Calculated properties

Within r²SCAN, MoV6 [C2/m, no. 12] is found to have a ⟨q_Bader⟩(V) of 0.19 e and a ⟨q_Bader⟩(Mo) of -1.13 e.
ErF5Sr [C2/c, no. 15] was studied in r²SCAN, where its formation enthalpy equals -4.43 eV atom⁻¹.
Within r2SCAN+rVV10, C10H8N2O2 [C2/c, no. 15] is found to have a ⟨q_Bader⟩(C) of 0.16 e, a ⟨q_Bader⟩(H) of 0.12 e, a ⟨q_Bader⟩(O) of -0.62 e and a ⟨q_Bader⟩(N) of -0.65 e.
Within r²SCAN, NiSi4P4 [P1] is found to have an optical reflectivity R at 450 nm of 44 %, an optical reflectivity R at 550 nm of 44 %, an optical reflectivity R at 633 nm of 42 % and an optical reflectivity R at 650 nm of 42 %.